| Compound | System | Method | Remark | Mean F-Si ICOHP for added F bonded to 1 Si [eV] | ICOBI_avg (F–Si) for added F with 1 F–Si bonds |
|---|---|---|---|---|---|
| β-phase Si3N4(0001) with 6.0 NH2 and 6.0 NH per nm² and 0.7 HF per nm² adsorbed on it | cell area 1.50 nm² | r2SCAN+rVV10 | from a provisional projection | -8.48 | 0.61 |